wurtzite InN (P63mc) was studied in HSE, where its calculated smallest valence-to-conduction band gap at the same k-point equals 0.743 eV. Measurements on it find a band gap of 0.7 eV (wurtzite, 298 K, approximate).